Simulation summary

| Formula | Symmetry | System | Functional | Remark | Result |
|---|---|---|---|---|---|
| wurtzite zinc monoxide | P63mc, hexagonal | migration of the S_O–V_O pair, path: the lowest for long-range travel within one plane, charge +2 | r²SCAN | a rival form or path lies close; not checked against measurements | migration barrier at a hydrostatic volumetric strain of -1.5% 1.425 eV; migration barrier at a hydrostatic volumetric strain of +1.5% 1.555 eV; migration barrier Em (ε_biaxial = -2%, (001) plane) 1.326 eV; migration barrier Em (ε_biaxial = +2%, (001) plane) 1.648 eV; migration energy at -1% strain under uniaxial stress along [100], most favorable orientation 1.410 eV; migration energy at +1% strain under uniaxial stress along [100], most favorable orientation 1.472 eV |
| W | Im-3m | Mn migration by the vacancy mechanism, path: the lowest for long-range travel, on W's site, paired with a vacancy of W | PBEsol | it may have changed its form; this method missed its lab check | migration barrier at a hydrostatic volumetric strain of -1.5% 1.561 eV; migration barrier at a hydrostatic volumetric strain of +1.5% 1.581 eV; minimum hopping barrier among orientations at ε_biaxial = -2% in the (110) plane 1.420 eV; minimum hopping barrier among orientations at ε_biaxial = +2% in the (110) plane 1.472 eV |
| wurtzite BeO | P63mc | Zn migration by the vacancy mechanism, path: the lowest for long-range travel within one plane, on Be's site, paired with a vacancy of Be, charge -2 | r²SCAN | a rival form or path lies close; not checked against measurements | migration barrier at a hydrostatic volumetric strain of -1.5% 1.699 eV; migration barrier at a hydrostatic volumetric strain of +1.5% 1.705 eV; migration barrier Em (ε_biaxial = -2%, (001) plane) 1.707 eV; migration barrier Em (ε_biaxial = +2%, (001) plane) 1.671 eV; migration energy at -1% strain under uniaxial stress along [100], most favorable orientation 1.641 eV; migration energy at +1% strain under uniaxial stress along [100], most favorable orientation 1.658 eV |
| cubic scandium sesquioxide | Ia-3, cubic | diffusion of interstitial Ti, path: the lowest for long-range travel, charge +2 | r²SCAN | a rival form or path lies close; the supercell may bias an open shell's anisotropy; not checked against measurements | migration barrier at a hydrostatic volumetric strain of -1.5% 2.165 eV; migration barrier at a hydrostatic volumetric strain of +1.5% 2.084 eV; minimum hopping barrier among orientations at ε_biaxial = -2% in the (001) plane 1.884 eV; minimum hopping barrier among orientations at ε_biaxial = +2% in the (001) plane 1.599 eV; migration energy at -1% strain under uniaxial stress along [110], most favorable orientation 2.027 eV; migration energy at +1% strain under uniaxial stress along [110], most favorable orientation 1.937 eV |
| cubic red copper oxide | Pn-3m, cubic | diffusion of interstitial Ca, path: the lowest for long-range travel, charge +2 | r²SCAN | a rival form or path lies close; not checked against measurements | migration barrier at a hydrostatic volumetric strain of -1.5% 0.126 eV; minimum hopping barrier among orientations at ε_biaxial = -2% in the (001) plane 0.087 eV; migration energy at -1% strain under uniaxial stress along [110], most favorable orientation 0.237 eV |
| zircon-type ZrSiO4 | - | diffusion of interstitial In, path: the lowest for long-range travel along one line, charge +3 | r²SCAN | a rival form or path lies close; not checked against measurements | migration barrier at a hydrostatic volumetric strain of -1.5% 0.210 eV; migration barrier at a hydrostatic volumetric strain of +1.5% 0.210 eV; migration barrier Em (ε_biaxial = -2%, (001) plane) 0.658 eV; hopping barrier at ε = -1% under uniaxial stress σ ∥ [100] 0.319 eV; hopping barrier at ε = +1% under uniaxial stress σ ∥ [100] 0.094 eV |
| rhombohedral lanthanum aluminium oxide | - | diffusion of interstitial As, path: the lowest for long-range travel, charge -1 | r²SCAN | rough, as the host's stress is far from linear; depends on the cell's size; a rival form or path lies close; not checked against measurements | migration barrier at a hydrostatic volumetric strain of -1.5% 1.209 eV; migration barrier at a hydrostatic volumetric strain of +1.5% 0.928 eV; migration energy at -1% strain under uniaxial stress along [100], most favorable orientation 1.185 eV |
| cubic boron monoarsenide | - | diffusion of interstitial Au, path: the lowest for long-range travel, charge +1 | r²SCAN | not checked against measurements | migration barrier at a hydrostatic volumetric strain of -1.5% 0.737 eV; migration barrier at a hydrostatic volumetric strain of +1.5% 0.606 eV; minimum hopping barrier among orientations at ε_biaxial = -2% in the (001) plane 0.704 eV; minimum hopping barrier among orientations at ε_biaxial = +2% in the (001) plane 0.475 eV; migration energy at -1% strain under uniaxial stress along [110], most favorable orientation 0.628 eV; migration energy at +1% strain under uniaxial stress along [110], most favorable orientation 0.630 eV |
| tetragonal germanium(IV) oxide | - | diffusion of interstitial Au, path: the lowest for long-range travel along one line, charge +1 | r²SCAN | not checked against measurements | migration barrier at a hydrostatic volumetric strain of -1.5% 0.268 eV; migration barrier at a hydrostatic volumetric strain of +1.5% 0.361 eV; migration barrier Em (ε_biaxial = -2%, (001) plane) 0.242 eV; migration barrier Em (ε_biaxial = +2%, (001) plane) 0.124 eV; migration energy at -1% strain under uniaxial stress along [100], most favorable orientation 0.370 eV; migration energy at +1% strain under uniaxial stress along [100], most favorable orientation 0.367 eV |
| zinc-blende aluminium arsenide | - | diffusion of interstitial Sn, path: the lowest for long-range travel, charge +2 | r²SCAN | a rival form or path lies close; not checked against measurements | migration barrier at a hydrostatic volumetric strain of -1.5% 0.951 eV; migration barrier at a hydrostatic volumetric strain of +1.5% 0.950 eV; minimum hopping barrier among orientations at ε_biaxial = -2% in the (001) plane 0.841 eV; minimum hopping barrier among orientations at ε_biaxial = +2% in the (001) plane 0.892 eV; migration energy at -1% strain under uniaxial stress along [110], most favorable orientation 0.906 eV; migration energy at +1% strain under uniaxial stress along [110], most favorable orientation 0.884 eV |
| α-Ti | P63/mmc | Nb migration by the vacancy mechanism, path: the lowest for long-range travel within one plane, on Ti's site, paired with a vacancy of Ti | PBEsol | a rival form or path lies close; this method missed its lab check | migration barrier at a hydrostatic volumetric strain of -1.5% 0.364 eV; migration barrier at a hydrostatic volumetric strain of +1.5% 0.399 eV; migration barrier Em (ε_biaxial = -2%, (001) plane) 0.359 eV; migration barrier Em (ε_biaxial = +2%, (001) plane) 0.353 eV; migration energy at -1% strain under uniaxial stress along [100], most favorable orientation 0.300 eV; migration energy at +1% strain under uniaxial stress along [100], most favorable orientation 0.315 eV |